{"formula": "Si vacancy with added 2 H near the interface of pseudomorphic Si0.75Ge0.25 on Si(001)", "case": "distance from interface 1 into the Si: 3.4 Å", "xc": "TASK", "remark": "one site in one model; the same calculation in HSE06 missed its lab check", "energy of the 0/-1 transition level relative to the valence-band edge of Si0.75Ge0.25 [eV]": 0.54}
{"formula": "vacant Si site near the interface between a SiO2 overlayer and Si0.75Ge0.25(001) constrained to the in-plane lattice of Si", "case": "distance into Si0.75Ge0.25 from interface 1: 0.9 Å, first coordination shell of 2 O and 2 Si", "xc": "DFT-r2SCAN", "remark": "one site in one model; one charge is only metastable; the defect moves or rebonds away from this site; includes a wider rearrangement of the stack; its rebonding leaves an atom further out short of a bond; the same calculation in HSE06 missed its lab check", "energy of the -1/-2 transition level relative to the valence-band edge of Si0.75Ge0.25 [eV]": 0.84}